1. tetragonal IrOCl3 in P4_2/mnm: r²SCAN+rVV10 ⟨q_Bader⟩(Ir) 1.68 e, ⟨q_Bader⟩(O) -0.79 e, ⟨q_Bader⟩(Cl) -0.30 e
2. cubic SnRuCoTi in F-43m: DFT-r2SCAN imaginary part of the dielectric constant due to interband transitions at 3 eV 27, imaginary part of the dielectric constant due to interband transitions at 5 eV 11
3. triclinic NpRbH2Cl8 in P-1: r²SCAN+rVV10 E_above_hull 24 meV/atom, crystal binding energy relative to isolated atoms 3.28 eV atom⁻¹, density 3.00 g/cm3, formation enthalpy with spin-orbit coupling -1.550 eV atom⁻¹
4. Mn2Ga4O9 in C2/c: r²SCAN+U largest magnetic moment from the spin density integrated over an atomic sphere 3.35 μB, energy of the lowest competing magnetic order relative to the lowest altermagnetic order -1.8 meV per magnetic atom
5. orthorhombic Cu7SrF12 in Immm: r²SCAN+U saturation magnetization 0.15 T, spin polarisation P(EF) -100 %
6. monoclinic Ga3InAu2Ca2 in Cm: DFT-r2SCAN V/N 20.6 Å³/atom
7. monoclinic Ta2NiZn2O8 in C2/c: r²SCAN+U Ta–O nearest-neighbor distance 1.84 Å, Zn–O nearest-neighbor distance 1.94 Å, Ni–O nearest-neighbor distance 2.06 Å
8. hexagonal Zn3CoSc8 in P6_3mc: DFT-r2SCAN unscreened plasma energy of the conduction electrons 1.30 eV, lowest plasmon energy 13.36 eV, plasmonic FOM (−Re ε/Im ε) at 633 nm 0.07, total solar absorptance of an opaque surface 46 %, VLT (10 nm film) 27 %, hyperbolic bandwidth 0.00 eV